{"formula": "tetragonal SrI2", "sg": "P4_2/mnm", "xc": "HSE06", "magnetic moment [μB per atom]": 0.00}